Calculated properties

## YScGaN₃ [P3m1]
DFT (r2SCAN) results
remark: doubtful: it includes the strain energy of another functional's geometry
E_f: -1.36 eV atom⁻¹

## Ni2SiO4 [Fd-3m], spins ferromagnetic
HSEsol results
calculated band gap E_g: 4.33 eV

## AsI3, sheet
DFT (PBEsol) results
direction-averaged hole mass m_h (harmonic mean): 0.848 m₀

## WVS₂Se₂ [P6̄m2], uniaxial [11̄00] strain of +2%, laterally clamped
DFT-LDA results
total magnetic moment per atom: 0.00 Bohr magnetons per atom

## 4H-Au [P63/mmc]
PW91 results
remark: doubtful: the k-mesh, or the interpolation on it, may be too coarse
electronic DOS in a window of about ±0.2 eV centered on the Fermi energy: 0.293 states/eV per atom

## Hg₅S₄Te [I4̄m2], +3% biaxial strain in (100), no Poisson relaxation
DFT (r2SCAN) results
strain energy E_s: 17.00 meV/atom
mean in-plane stress (negative in compression): 3.105 GPa

## pyrite-type ZnS₂
DFT (PBE) results
isotropic Poisson ratio (VRH): 0.294
longitudinal wave speed c_L in a polycrystal: 5.372 km s⁻¹
polycrystalline transverse sound velocity: 2.903 km s⁻¹
elastic Debye temperature θ_D: 368.2 K

## Pb₃ZrSn₂O₉ [Cm]
DFT (PBEsol) results
mean atomic volume: 14.0 A^3/atom

## CrB-type SrSi, +2.4% biaxial strain parallel to (100)
DFT (PBE) results
calculated band gap E_g: 0.00 eV

## PbLaScO₄ [I4mm]
SevenNet-0+D3(BJ) (machine-learned potential) results
mean atomic volume: 14.8 A^3/atom

## MgCdPb₂O₆ [R3]
DFT (PBE) results
remark: doubtful: the gap is so narrow that the bands may be inverted
direction-averaged hole mass m_h (harmonic mean): 2.432 m₀

## CoNi₂Fe₂ [R3m]
PET-OMat-S (machine-learned potential) results
C44: 48.25 GPa
isotropic Poisson ratio (VRH): 0.336
longitudinal wave speed c_L in a polycrystal: 5.343 km s⁻¹
polycrystalline transverse sound velocity: 2.655 km s⁻¹
elastic Debye temperature θ_D: 397.2 K